Within r2SCAN ΔSCF on r2SCAN+rVV10 geometries, a surface O atom (bonded to 2 Hf, and to Ti of the adsorbate; 0.2 Å below the adsorbate-free surface's top heavy atom) beside intact adsorbed TiCl4 on fluorinated m-HfO2(001) with 7.6 bridging F/nm² (coverage 0.95 per nm²) (remark: its lab check passed, but had no case like this; one of several forms of this termination; the surface is metastable, as it has a lower form) is found to have a core-level O 1s binding energy (from the vacuum level of the adsorbate-free surface, calibrated to one measured line) of 536.64 eV, a core-level O 1s binding-energy shift (relative to the substrate's own line) of 0.20 eV, an initial-state part of the O 1s shift (relative to the substrate's own line) of 0.21 eV and a final-state (screening) part of the O 1s shift (relative to the substrate's own line) of -0.01 eV.

Within PBEsol ΔSCF on r2SCAN+rVV10 geometries, an O atom (in O3; bonded to 2 O) of reacted O3 (turned into ClO3 (with Cl from the slab, on Si)) on α-cristobalite SiO2(101) with 4.9 Cl per nm² (coverage 0.61 per nm²) (remark: its lab check passed, but had no case like this; other products may be lower; less sure, as electrons probably drifted into a level that the hole pulls down) is found to have a core-level O 1s binding energy (from the vacuum level of the adsorbate-free surface, calibrated to one measured line) of 541.67 eV and a core-level O 1s binding-energy shift (relative to the substrate's own line) of 3.27 eV.